First-principles data

Within r2SCAN, tetragonal SnGe7 [P-4m2, tetragonal] is found to have a unit cell dimension a of 4.090 Å, a lattice parameter c of 11.61 Å, a density ρ of 5.363 g cm⁻³ and an avg. NN distance rNN of 2.492 Å.
orthorhombic HfZrTa2NbC5 [Imm2, orthorhombic] (-3% equibiaxial strain in (001)) was studied in r2SCAN, where its unit cell dimension a equals 3.118 Å, its unit-cell parameter b equals 4.406 Å, its lattice parameter c equals 16.38 Å, its density ρ equals 11.58 g cm⁻³, its avg. NN distance rNN equals 2.203 Å and its shortest center-to-vertex distance in the Ta coordination polyhedron equals 2.203 Å.
triclinic BaLi2GeSSe3 [P1, triclinic] was studied in SevenNet-l3i5+D3(BJ) (machine-learned potential), where its bulk modulus equals 38 GPa.
TaAu5 [P4/mmm] was studied in r2SCAN, where its unit cell dimension a equals 2.949 Å, its lattice parameter c equals 12.09 Å, its density ρ equals 18.42 g cm⁻³, its avg. NN distance rNN equals 2.879 Å, its shortest center-to-vertex distance in the Au coordination polyhedron equals 2.853 Å and its maximum first-shell Au–neighbour separation r_max equals 2.949 Å.
Within PET-OMAD-S (machine-learned potential), tetragonal Sr2AgPd3Al4 [P-4m2, tetragonal] is found to have a bulk modulus of 78 GPa.
Within SevenNet-0 (machine-learned potential), monoclinic YScO4 [Cm, monoclinic] is found to have an enthalpy of formation of -2.9 eV atom⁻¹.
hexagonal MgAu2Ga [P6_3/mmc, hexagonal] (+1.5% biaxial strain parallel to (11-20), zero out-of-plane strain) was studied in PET-OMat-S (machine-learned potential), where its energy relative to the unstrained structure equals 4.961 meV per atom and its mean biaxial stress (tension positive) equals 2.722 GPa.
Within HSE06, B2 VRu [Pm-3m] is found to have a calculated VBM–CBM gap of 0.0 eV. Experimentally, it has a band gap of 0 eV (CsCl type, a metal, no gap).
VCo2Ga [Fm-3m] was studied in PBEsol, where its second-order elastic constant C12 equals 186.8 GPa, its second-order elastic constant C44 equals 137.7 GPa, its highest spin moment of any atom equals 0.914 μB, its polycrystalline Poisson's ratio ν (Hill average) equals 0.313, its longitudinal wave speed cL in a polycrystal equals 6.379 km/s and its polycrystalline transverse sound velocity equals 3.327 km/s.
Within MACE-MPA-0+D3(BJ) (machine-learned potential), LiZrRhSi [F-43m] is found to have an enthalpy of formation of -0.9 eV atom⁻¹.
CrSn2 [P6222] was studied in optB88-vdW+SOC, where its calculated VBM–CBM gap equals 0.0 eV.
Within r2SCAN, tetragonal Mn2C [I4/mcm, tetragonal] is found to have a magnetic moment of 1.7 Bohr magnetons per atom.